crystal, case, functional, remark, result
bare Ru(0001), "reaction HfCl4 → HfCl3* + Cl* at a full inhibitor layer of CF3C2H4SH (bound by CF3C2H4SH → C3H4SF3* + ½ H2; 5.7 per nm²), 1.57 nm² cell, gas at 10 Pa", transition-state theory on optB88-vdW//r2SCAN+rVV10, "not checked against measurements; an inhibitor lifts off the surface, over an unknown barrier; from a constrained structure, not a true saddle; includes a rearrangement of the surface; the inhibitors move aside, over an unknown barrier; the top may be a constrained point on the way into the layer; with estimated vibrations", log10 of the rate constant of the reaction from the adsorbed state in s⁻¹ (250 °C) -18.5
clean W(110) surface, "reaction [C4H7O]* + Mo(cht)(CO)3 → [C4H7O]Mo(cht)(CO)2* + CO (Mo(cht)(CO)3 = tricarbonyl(cycloheptatriene)molybdenum) at a full inhibitor layer of butanal (bound by butanal → C4H7O* + ½ H2; 4.0 per nm²), A = 1.48 nm², P = 10 Pa", transition-state theory on rev-vdW-DF2//r2SCAN+rVV10, not checked against measurements; a spectator ligand has slipped on or left its metal; an unconfirmed saddle; the top may be a constrained point on the way into the layer; with estimated vibrations, log10 of the rate constant of the reaction from the adsorbed state in s⁻¹ (250 °C) -12.0
a-SiO₂ (4.1 OH/nm²), "reaction O-H* + MoCl5 → O-MoCl4* + HCl at a full inhibitor layer of benzoic acid (bound by PhCOOH + OH* → C7H5O2* + H2O; 3.4 per nm²), A = 1.45 nm², P = 10 Pa", transition-state theory on rev-vdW-DF2//r2SCAN+rVV10, not checked against measurements; a higher saddle may lie on the way; one patch of a glass that a learned potential made; the slab has a lower form; with estimated vibrations, log10 of the rate constant of the reaction from the adsorbed state in s⁻¹ (400 °C) -10.3
aminated monoclinic HfO₂(001) with 3.8 × 10¹⁴ cm⁻² bridging NH₂ and 3.8 × 10¹⁴ cm⁻² bridging OH, "reaction [C4H9S]* + HfCl4 → Cl* + [C4H9S]HfCl3 at a full inhibitor layer of butanethiol (bound by BuSH + NH2* → C4H9S* + NH3; 3.8 per nm²), A = 1.06 nm², P = 10 Pa", transition-state theory on rev-vdW-DF2//r2SCAN+rVV10, "not checked against measurements; from a constrained structure, not a true saddle; the constraint may raise the top; the slab has a lower form; with estimated vibrations", log10 of the rate constant of the reaction from the adsorbed state in s⁻¹ (250 °C) 0.9
clean Cu(111) surface, "reaction [C5H7N2]* + Ru(tmm)(CO)3 → [C5H7N2]Ru(tmm)(CO)2* + CO (Ru(tmm)(CO)3 = tricarbonyl(trimethylenemethane)ruthenium) at a full inhibitor layer of 1,3-dimethylimidazol-2-ylidene (bound by IMe → C5H7N2* + ½ H2; 3.4 per nm²), A = 1.48 nm², P = 10 Pa", transition-state theory on rev-vdW-DF2//r2SCAN+rVV10, "not checked against measurements; from a constrained structure, not a true saddle; with estimated vibrations", log10 of the rate constant of the reaction from the adsorbed state in s⁻¹ (250 °C) -27.0
bare TiN(100), "reaction [C5H7N2]* + Mo(CO)6 → [C5H7N2]Mo(CO)5* + CO at a full inhibitor layer of 1,3-dimethylimidazol-2-ylidene (bound by IMe → C5H7N2* + ½ H2; 3.4 per nm²), 1.78 nm² cell, gas at 10 Pa", transition-state theory on rev-vdW-DF2//r2SCAN+rVV10, "not checked against measurements; from a constrained structure, not a true saddle; its electronic state is in doubt; the adsorbed precursor is ionized, so this holds only at about one per cell; with estimated vibrations", log10 of the rate constant of the reaction from the adsorbed state in s⁻¹ (250 °C) -22.1
"model of the native oxide film on cobalt, wurtzite CoO(0001) with bridging OH at a surface density of 5.7 nm⁻²", "reaction O-H* + Ru(cymene)(chd) → O-Ru(chd)(cymene·H)* (Ru(cymene)(chd) = (1,3-cyclohexadiene)(p-cymene)ruthenium), A = 1.40 nm², P = 10 Pa", transition-state theory on optB88-vdW//r2SCAN+rVV10, r2SCAN+rVV10 missed its lab check on sticking probabilities; a lower path may exist; this method nearly closes the oxide's gap; with estimated vibrations, log10 of the rate constant of the reaction from the adsorbed state in s⁻¹ (250 °C) -2.9
"amorphous MoO₃ surface bearing 4.1 OH groups per square nanometer, a model of the native oxide on Mo metal", "reaction [C6H5N]H* + Ru(EtCp)2 → [C6H5N]Ru(EtCp)* + EtCpH (Ru(EtCp)2 = bis(ethylcyclopentadienyl)ruthenium) at a full inhibitor layer of aniline (bound by aniline + OH* → C6H6N* + H2O; 2.7 per nm²), less one molecule per cell,, A = 1.46 nm², P = 10 Pa", transition-state theory on rev-vdW-DF2//r2SCAN+rVV10, not checked against measurements; one patch of a glass that a learned potential made; with estimated vibrations, log10 of the rate constant of the reaction from the adsorbed state in s⁻¹ (250 °C) -7.9
"amorphous TiO2 with 4.1 OH per nm², carrying the product of O-H* + Mo(MeCp)(CO)2(NO) → O-Mo(CO)2(NO)* + MeCpH", "reaction Mo(CO)2(NO)* + H2 → Mo(CO)(NO)(H2)* + CO, 1.46 nm² cell, gas at 10 Pa", transition-state theory on HSE06-D3(BJ)//r2SCAN+rVV10, not checked against measurements; one patch of a glass that a learned potential made; with estimated vibrations, log10 of the rate constant of the reaction from the adsorbed state in s⁻¹ (250 °C) -5.3
amorphous Al2O3 with 7.2 OH per nm², "reaction O-H* + SiHCl3 → O-SiHCl2* + HCl, 1.11 nm² cell, gas at 10 Pa", transition-state theory on r2SCAN+rVV10, "this method missed its lab check on sticking probabilities; a lower path may exist; an adduct forms first, over the path's highest saddle; includes a surface proton's move; one patch of a glass that a learned potential made; other bonds change too; the slab has a lower form", log10 of the rate constant of the reaction from the adsorbed state in s⁻¹ (250 °C) 11.9
"(NH₂ + H)/Si(100)-(2×1) (1 NH₂ and 1 H per dimer, all NH₂ on the same side of the row)", "reaction Si-H* + HfCl4 → Si-HfCl3* + HCl, A = 1.18 nm², P = 10 Pa", transition-state theory on ωB97M-V//r2SCAN+rVV10, r2SCAN+rVV10 missed its lab check on sticking probabilities; with estimated vibrations, log10 of the rate constant of the reaction from the adsorbed state in s⁻¹ (250 °C) -10.8